Compound & Symmetry & Theory & Volume [Å³ per atom] \\
\hline
Ti2CF2 & R-3m & r2SCAN+rVV10 & 11 \\